Simulation summary

Ti₂Ni₂Zn₃ [C2/m, no. 12] by MACE-MPA-0 (machine-learned potential) => softest optical mode frequency at q = 0 (negative if unstable) 95.00 cm⁻¹